Within DFT (LDA), ordered MnGe$_{0.5}$Sn$_{0.5}$ (#123) (remark: not the ground state; doubtful: it relaxed to a cell whose proportions differ from the given one's by over 8%) is found to have an average DOS within approximately ±0.2 eV of the Fermi level of 1.020 states/eV per atom, an average v$_{F}$ of 2.468 10⁵ m/s, a spin polarization P close to the Fermi level of -52.35 %, a Hill-averaged shear modulus G$_{H}$ of 25.94 GPa, a Young's modulus (Voigt–Reuss–Hill average) of 73.76 GPa and an elastic constant C$_{11}$ of 272.9 GPa.

Within WC, Pd$_{2}$ZrMg (#225) is found to have an atomic volume of 17.1 Å3/atom.